single Fe atom on freestanding GaSe monolayer with one Se vacancy in the top Se layer
functional: rev-vdW-DF2 on r²SCAN+rVV10 geometries
remark: the same calculation in r2SCAN+rVV10 missed its lab check
binding energy at the global-minimum site with respect to the free atom, positive if bound: 4.58 eV
energy of the transition state for crossing the sheet, with the free atom as zero: -2.13 eV
energy at the global minimum site vs. adatom on the pristine sheet: -3.73 eV
ΔETS for passing through the sheet (ref. adatom on pristine sheet): -1.28 eV

clean Ru(0001) surface, tricarbonyl(2,3-dimethylbutadiene)ruthenium adsorbed on a full inhibitor layer of butylphosphonic acid (bound by BuPO3H2 → PC4H10O3* + ½ H2; 5.7 per nm²), less one molecule per cell,, 1.57 nm² surface unit cell, gas-phase pressure of 10 Pa
functional: transition-state theory on rev-vdW-DF2//r²SCAN+rVV10
remark: not checked against measurements; the reference layer relaxed to a lower form; with estimated vibrations
log10 of the equilibrium fractional coverage of the molecular (non-dissociated) precursor state at 250 °C, ignoring its reactions: -11.9

reconstructed, initially clean β-Ga2O3(010) slab with 2 F substituted for each of 5.1 O atoms per nm², reaction O(surface) + 2 HF(g) → 2 F(surface) + H2O(g), surface unit cell of 1.37 nm²
functional: RPBE//r²SCAN+rVV10
remark: not checked against measurements; a rebuilt layer, which a real surface needn't reach
mean reaction energy between zero coverage and this coverage: -1.32 eV
mean reaction energy between 2.9 nm⁻² and this coverage: -1.62 eV

amorphous HfO2 with 6.7 OH/nm², methanethiol adsorbed, 1.19 nm² surface unit cell
functional: transition-state theory on r²SCAN+rVV10
remark: not checked against measurements; one patch of a glass that a learned potential made
Arrhenius activation energy for molecular desorption (250 °C): 0.75 eV
log10(A_des / s⁻¹) for molecular desorption at 250 °C: 16.4
log10 k_des (k_des in s⁻¹) for desorption of the intact molecule at 150 °C: 7.5
log10 k_des (k_des in s⁻¹) for desorption of the intact molecule at 250 °C: 9.2
log10 k_des (k_des in s⁻¹) for desorption of the intact molecule at 350 °C: 10.3
log10 k_des (k_des in s⁻¹) for desorption of the intact molecule at 450 °C: 11.1

TaN (P-6m2, #187), crystallizing in a WC-type lattice
functional: DFT-r2SCAN
Bader charge of N (on the site beside 6 Ta): -1.64 e
Bader charge of Ta (on the site beside 6 N): 1.64 e

NH2- and NH-covered beta-phase Si3N4(0001) (6.0 and 6.0 per nm², respectively), C atom (in C2H11AlHfN3; bonded to 3 H and Al; C-Al 2.00 Å) of the adsorbed product of the step Hf-N-H* + AlMe3 → Hf-N-AlMe2* + CH4 (earlier: HfCl4 binds at N-H and loses Cl as HCl, then NH3 replaces the grafted group's Cl with NH2, releasing HCl (three times)), adsorption density 0.67 nm⁻²
functional: HSE06 ΔSCF on r²SCAN+rVV10 geometries
remark: not checked against measurements; the product may have lower forms
C 1s core-level shift (CLS) referenced to C coordinated by 3 H and Al in the free AlMe3 molecule: -2.40 eV

low-density a-InGaZnO4 (ρ = 4.75 g/cm³), In atom (bonded to 5 O at 2.05 to 2.24 Å) (the higher in coupling of 2 such), quenched structure 3, no defects
functional: HSE06 on r²SCAN geometries
remark: such values missed their lab check, which had only other elements; a learned potential made the glass
¹¹⁵In nuclear quadrupole coupling constant (C_Q): 153 MHz

Cl⁻ + Ti(NH2)3⁺ ion-pair channel of gas-phase TiCl(NH2)3 under electron impact
functional: ωB97M-V//ωB97X-D3(BJ)
remark: not checked against measurements
thermochemical threshold at 0 K: 7.28 eV

silanol-terminated SiO2 (α-cristobalite, (101) face) with 4.9 single ≡Si–OH sites per nm², Sb atom (in C6H19N3Sb; bonded to 3 N, and to O of the surface) of reacted Sb(NMe2)3 (turned into C6H19N3Sb (with H from the slab, on O)), adsorption density 0.61 nm⁻²
functional: r²SCAN+rVV10
remark: other products may be lower
smallest bonded Sb–N distance: 2.09 Å
distance from Sb to its farthest bonded N neighbor: 2.33 Å
distance from adsorbate Sb to the bonded surface O atom: 2.16 Å
z coordinate relative to the highest non-hydrogen atom of the slab without adsorbate: 2.0 Å

cleavage of cyclo[CH(SiI3)CHCHCHCH]* into C5H5* and SiI3* on the Si-terminated (021) facet of C49-phase TiSi2 (cell edges a < c < b)
functional: optB88-vdW//rev-vdW-DF2
remark: not checked against measurements; the surface itself rearranges; an adsorbate has partly split
ΔrE for separately adsorbed species: -0.50 eV

(100) surface of HfF4 with one extra HfF4 unit, reaction Hf* + 4 F* + 3 Hhfac(g) → HfF(hfac)3(g) + 3 HF(g) at the added Hf atom (originally bonded to 6 F), surface unit cell of 1.52 nm²
functional: HSE06-D3(BJ)//r²SCAN+rVV10
remark: r2SCAN+rVV10 missed its lab check on which materials etch
ΔE_overall per atom removed: 1.23 eV

C2H2/Si(100)-(2×1)-Cl (one Cl bonded to each dimer atom), coverage 0.85 per nm², reacted: C2H2Cl (with Cl from the surface, on Si)
functional: ωB97M-V//r²SCAN+rVV10
remark: not checked against measurements; other products may be lower
reactive adsorption energy relative to the gas-phase molecule (negative = exothermic): -0.76 eV

TiAl (P4/mmm, #123), S bound to the Ti vacancy
functional: PBEsol on rescaled r²SCAN geometries
remark: not checked against measurements; run without spin, though r2SCAN would give the crystal moments
common logarithm of the vacancy content per matrix atom that puts half of the S in S–vacancy complexes at 100 °C: -31.6
common logarithm of the vacancy content per matrix atom that puts half of the S in S–vacancy complexes at 400 °C: -18.1
common logarithm of the vacancy content per matrix atom that puts half of the S in S–vacancy complexes at 800 °C: -11.8

isolated neutral In–Cs diatomic system, lowest-energy state found, separate α and β spatial orbitals
functional: scalar-relativistic LDA
remark: unlike r2SCAN's
Nα − Nβ at R = 0.6 Å: 2

AlMe2Cl on clean TiN(100), coverage 0.86 × 10¹⁴ cm⁻², molecular state
functional: rev-vdW-DF2
remark: the same calculation in r2SCAN+rVV10 missed its lab check
E(adsorbate/surface) − E(surface) − ½E([AlMe2Cl]2): -1.40 eV

monoclinic (P21/c) HfO2 with Al on 6.25% of the cation sites, Si on 3.12% of the cation sites and compensating vacancies on 1.56% of the O sites, stress-free, one quasi-random Hf29Al2SiO63 cell
functional: r²SCAN+rVV10
remark: not checked against measurements
average ion-clamped dielectric constant ε∞: 4.41

amorphous In-Ga oxide (In:Ga = 2:1), In atom (bonded to 4 O; 3.56 Å from the defect) at an O vacancy holding one H (charge -1; as H on metal; the missing O was bonded to 3 In and 1 Ga; nearest metals In at 1.7 Å, Ga at 2.2 Å, In at 2.2 Å, Ga at 2.5 Å and Ga at 3.5 Å)
functional: DFT-r2SCAN
remark: not checked against measurements; a learned potential made the glass; metals trap two of the electrons, and in HSE06 such forms are almost never as stable as charge +1; without the cell's charged background, about 0.2 eV higher per unit of positive charge; with the core hole its sign may differ
In 1s XPS binding energy shift (initial-state approximation) referenced to the mean of all In sites in the defect-free film: 0.46 eV
change in the atom's initial-state In 1s binding energy on introducing the defect: 0.16 eV

bare Mo(110), C atom (bonded to 3 H and C; one of 2 alike) of intact adsorbed SiMe3(NEt2), coverage 0.89 per nm²
functional: r²SCAN on r²SCAN+rVV10 geometries
net Bader charge of the carbon atom in the ground state: 0.01 e
spread of initial-state C 1s binding-energy shifts over like sites (maximum minus minimum): 0.08 eV

gas-phase Ni(O2CH)⁺ production via e⁻ + Ni(O2CH)2 → Ni(O2CH)⁺ + O2CH + 2e⁻
functional: ωB97M-V//ωB97X-D3(BJ)
remark: not checked against measurements; a ground state's spin is unsure
thermochemical threshold at 0 K: 12.51 eV

gaseous MoCl3, name: molybdenum trichloride
functional: binary-encounter-Bethe (BEB) theory on Hartree-Fock orbitals with an ωB97M-V threshold
remark: not checked against measurements; Hartree-Fock's electronic state may differ from DFT's
total ionisation cross section σ_ion for 70 eV electrons: 13.3 Å²
total ionisation cross section σ_ion for 100 eV electrons: 12.9 Å²
total ionisation cross section σ_ion for 200 eV electrons: 10.1 Å²
total ionisation cross section σ_ion for 500 eV electrons: 5.91 Å²
total ionisation cross section σ_ion for 1000 eV electrons: 3.57 Å²

Ta (Im-3m, #229), [100] tensile deformation with full transverse and shear relaxation
functional: RPBE
remark: not checked against measurements
critical engineering strain εc at peak tensile stress: 16.6 %

gas-phase reaction SiBr2I2 → SiBrI2 + Br
functional: CCSD(T)//PBE0-D3(BJ)
remark: not checked against measurements
reaction enthalpy at 298 K: 352.6 kJ/mol

gas-phase DEA channel GaCl2(OSiH3) + e⁻ → GaCl2⁻ + SiH3O
functional: ωB97M-V//ωB97X-D3(BJ)
remark: not checked against measurements
thermochemical threshold at 0 K: 1.23 eV

single-layer InSe stacked on polar single-layer Ga2Te3 with the α-In2Se3 structure, 1×1-on-1×1 interface, polar layer strained to the common lattice, its dipole toward InSe relative to its dipole pointing away
functional: optB86b-vdW
remark: not checked against measurements; rough, as the gap is nearly or fully closed
change in areal energy density: 0.68 meV Å⁻²
Δ[φ(vacuum above) − φ(vacuum below)]: 1.206 V
average ESP shift at InSe sites relative to polar-layer sites: 0.470 V

(100)-oriented Si substrate (2×1, every dimer atom bonded to one H) relative to an amorphous SiO2 substrate (4.1 OH/nm²), initial uptake of HfCl4 after the inhibitor acetic acid (100 Pa; a full layer wherever it stays), p_precursor = 10 Pa
functional: transition-state theory on optB88-vdW//r²SCAN+rVV10 (no better than guessing on published processes)
remark: r2SCAN+rVV10 missed its lab check on sticking probabilities; first steps on ideal surfaces, not a film's selectivity; one patch of a glass that a learned potential made; the limits are for a further step that takes 1 s or no time; the slab has a lower form; this approach missed its lab check on selectivity; uptake on SiO2 may be too low
lower-limit uptake-rate ratio of hydrogen-passivated silicon to SiO2 at 150 °C (log10 scale): -18.9
upper bound on log10 of the ratio of the uptake rate on H-terminated Si to that on SiO2 at 150 °C: -10.0

gas-phase dissociation GeHMe2Cl⁺ → GeHMe2⁺ + Cl
functional: ωB97M-V//ωB97X-D3(BJ)
remark: not checked against measurements
E_diss at 0 K: 1.24 eV

amorphous In-Ga-Zn-O (In:Ga:Zn = 2:2:1), Ga atom (bonded to 4 O; 2.57 Å from the defect) at interstitial H (charge +1; as a hydroxyl; nearest metals Ga at 2.3 Å, Ga at 2.5 Å, Ga at 2.6 Å, In at 2.7 Å and In at 3.5 Å)
functional: DFT-r2SCAN
remark: such values missed their lab check; a learned potential made the glass; includes a lasting rearrangement of the glass
⁷¹Ga quadrupolar coupling constant C_Q: 18.0 MHz
η (EFG): 0.34

polar orthorhombic (Pca21) Hf0.5Zr0.5O2 with Y on 12.5% of the cation sites and W on 6.25% of the cation sites, cell and ions relaxed to zero stress, single Hf13Zr13Y4W2O64 SQS cell, single-domain state, 1 along the long axis, 3 along P measured from the fluorite phase
functional: DFT-PBEsol
remark: not checked against measurements
piezoelectric modulus d33: -2.8 pm/V
piezoelectric modulus d31: -4.5 pm/V
piezoelectric modulus d32: -2.3 pm/V
piezoelectric modulus d15: -4.0 pm/V
piezoelectric modulus d24: 8.6 pm/V
d33,f with in-plane substrate clamping, along c: -4.88 pm/V

SiI3OC(CH3)(CHC(CH3)(O))/NiSi(111) (Ni/Si termination)
functional: rev-vdW-DF2
remark: a lower, chelated state may have been missed
d(O_ads–Si_surf), shortest: 1.71 Å
d(C_ads–Si_surf), shortest: 2.02 Å
d(I_ads–Si_surf), shortest: 2.91 Å
length of the longest C-C bond within the adsorbed species: 1.53 Å
maximum C-O bond length within the adsorbate: 1.46 Å
r(O–Si) within the adsorbate: 1.62 Å

the gas-phase reaction BH2(NHMe) → BH + MeNH2
functional: ωB97M(2)//PBE0-D3(BJ)
remark: not checked against measurements
reaction enthalpy at 298 K: 512.0 kJ/mol

Sc substituting for Al at the 180° domain wall on (10-10) in wurtzite AlN, defect of charge 0 at the zigzag IDB*, one per 94 Å² of wall, crystal biaxially strained by +4% in the basal plane
functional: HSE06 on r²SCAN+rVV10 geometries
remark: not checked against measurements
binding energy between defect and domain wall, Eb > 0 for attraction: 0.164 eV
absolute value of the defect energy difference between the two domains: 0.000 eV

SnBr2 → SnBr + Br (gas phase)
functional: CCSD(T)//ωB97X-D3(BJ)
remark: not checked against measurements
bond dissociation energy at 0 K: 3.29 eV